optB88-vdW//rev-vdW-DF2 predicts that AlH(CH3)2Br* → AlH(CH3)Br* + CH3* on Al-terminated Al3Ta(110) (remark: the same calculation in rev-vdW-DF2 missed its lab check; the barrier may be too low, as DFT didn't follow the whole path) has an activation barrier from the adsorbed reactant of 0.68 eV.
hybrid DFT (HSE06) gives interstitial F in InGaZnO4 (P2/m, #10) (Ga and Zn ordered in rows, charge +2, spin 3/2, about Cs symmetry, nucleus: Ga with 5 O at 1.89 to 2.10 Å, 1.9 Å from the atom with the most spin) a quadrupole coupling eQVzz/h of ⁶⁹Ga of 10.9 MHz, a field-gradient asymmetry η of 0.07, a net spin on the atom (in its Voronoi cell) of -0.013 electrons, a net s spin on the atom (in its PAW sphere) of -0.006 electrons and a net p spin on the atom (in its PAW sphere) of -0.010 electrons.